Within DFT (r2SCAN), EuRhTeO6 (P-31c, #163) is found to have a heat of formation of -1.73 eV atom⁻¹.
Within DFT (r2SCAN), NbNiSi2 (P4/nmm, #129) is found to have a heat of formation of -0.59 eV atom⁻¹.
HfIr7 (Fm-3m) was studied in DFT (r2SCAN), where its heat of formation equals -0.41 eV atom⁻¹.
BaY2Se3 (P-3m1) was studied in r2SCAN+rVV10, where its heat of formation equals -2.15 eV atom⁻¹.
AgCr2S4 (P2/m, #10) was studied in DFT (r2SCAN), where its heat of formation equals -0.74 eV atom⁻¹.
ScNbCoRu (F-43m, #216) was studied in DFT (r2SCAN), where its heat of formation equals -0.37 eV atom⁻¹.
Within DFT (r2SCAN), Zr3SnC2 (P63/mmc, #194) is found to have a heat of formation of -0.95 eV atom⁻¹.
Ti2FeCo2IrAl2 (P-4m2) was studied in DFT (r2SCAN), where its heat of formation equals -0.67 eV atom⁻¹.
Within DFT (r2SCAN), ScTiCuGa (F-43m) is found to have a heat of formation of -0.37 eV atom⁻¹.
Mg2Ag3 (Fdd2, #43) was studied in DFT (r2SCAN), where its heat of formation equals -0.15 eV atom⁻¹.
CeTa2VO8 (C2/m, #12) was studied in r2SCAN+U, where its heat of formation equals -3.14 eV atom⁻¹.
NaAg5Cl6 (C2/m) was studied in DFT (r2SCAN), where its heat of formation equals -0.88 eV atom⁻¹.
Within DFT (r2SCAN), NaB15 (I212121) is found to have a heat of formation of -0.08 eV atom⁻¹.
Within r2SCAN+rVV10, C4H12Cu3N20 (P-1) is found to have a heat of formation of 0.22 eV atom⁻¹.
MgNi2In (P4/mmm) was studied in DFT (r2SCAN), where its heat of formation equals -0.16 eV atom⁻¹.
Within DFT (r2SCAN), ZnGaAl (I4mm, #107) is found to have a heat of formation of 0.08 eV atom⁻¹.
Within DFT (r2SCAN), Pd5Ag2Au2 (P-1, #2) is found to have a heat of formation of -0.08 eV atom⁻¹.
Pd6PtAg5 (Immm, #71) was studied in DFT (r2SCAN), where its heat of formation equals -0.04 eV atom⁻¹.
MnNb3(PO4)6 (P1, #1) was studied in r2SCAN+U, where its heat of formation equals -2.64 eV atom⁻¹.
Within r2SCAN+rVV10, C6HF3N4 (P212121, #19) is found to have a heat of formation of -0.32 eV atom⁻¹.
Within DFT (r2SCAN), MgPdZn2Ga (Cmcm, #63) is found to have a heat of formation of -0.36 eV atom⁻¹.
Within DFT (r2SCAN), La2PdPtP2 (P-6m2, #187) is found to have a heat of formation of -1.50 eV atom⁻¹.
Sr6PdAg5 (Cmmm, #65) was studied in DFT (r2SCAN), where its heat of formation equals -0.28 eV atom⁻¹.
C20H16F8I4O4 (P-1, #2) was studied in r2SCAN+rVV10, where its heat of formation equals -0.41 eV atom⁻¹.
Within DFT (r2SCAN), Sr6Ag5Sn (Cmmm, #65) is found to have a heat of formation of -0.33 eV atom⁻¹.
Within DFT (r2SCAN), K2AcPuO6 (P21/c, #14) is found to have a heat of formation of -2.67 eV atom⁻¹.
Within r2SCAN+rVV10, KCaAsI6 (P312, #149) is found to have a heat of formation of -1.03 eV atom⁻¹.
K5PuO6 (C2/m, #12) was studied in DFT (r2SCAN), where its heat of formation equals -2.11 eV atom⁻¹.
Within DFT (r2SCAN), LaSc2In2 (P4/mbm, #127) is found to have a heat of formation of -0.47 eV atom⁻¹.
Within DFT (r2SCAN), Ba2Cu7Al12 (P-6) is found to have a heat of formation of -0.20 eV atom⁻¹.
Y3PtSn2 (Pnma, #62) was studied in DFT (r2SCAN), where its heat of formation equals -1.02 eV atom⁻¹.
Within DFT (r2SCAN), La4Ir3 (C2/m, #12) is found to have a heat of formation of -0.74 eV atom⁻¹.